Calculated properties

1. AgYSe2 (R-3m), in the unit cell of ScAgSe2: DFT-r2SCAN electron effective mass 0.70 electron masses
2. Ga3In3PSb5 (Pmm2): DFT-r2SCAN reflectance at 589 nm 70.65 %, refractive index at 589 nm 3.065, extinction coefficient at 589 nm 5.025, extinction coefficient at 193 nm 2.339
3. HfSn3S3Se5 (P3m1): rev-vdW-DF2 onset of strong absorption (10 per μm) 1.629 eV, reflectance at 589 nm 39.81 %, refractive index at 589 nm 4.078, extinction coefficient at 589 nm 1.146, refractive index at 193 nm 1.431, extinction coefficient at 193 nm 2.418
4. SnGeBi4Te8 (Cm), -1.5% uniaxial strain along [010]: HSE06@PBE (remark: doubtful: the k-points may have missed a band edge, or a crossing of bands) computed band gap 0.25 eV
5. PbHgCu2S3Se (Cm): vdW-DF2 formation energy -0.28 eV per atom
6. WNi7 (Fm-3m): DFT-PBEsol volume 11.0 Å³ per atom
7. TiCu2BaS4 (I222): GW (G0W0 from HSE06) computed band gap 1.99 eV
8. In2La2Ge2O (I4/mmm): DFT-HSE06 computed band gap 0.00 eV